Calculations on GaAlAsP (Cc) with r²SCAN yield a shear modulus G of 50 GPa and a Young's modulus E of 125 GPa.